When the band of the Si-O stretch of OH bonded to Si (mixed with the motion of the slab's own bonds; the lower in wavenumber of 2 such; one mode per cell) at the reacting site after the step O-H* + O-HfI3* → (O)2HfI2* + HI (earlier: HfI4 binds at O-H and loses I as HI) on amorphous SiO2 surface carrying 4.1 × 10¹⁴ OH/cm² (1.5 nm² cell) is calculated with PBEsol (remark: not checked against measurements; one small patch, and a learned potential made the glass; the product may have lower forms), the infrared intensity (per cell, field normal to the surface) is 0.0 km/mol.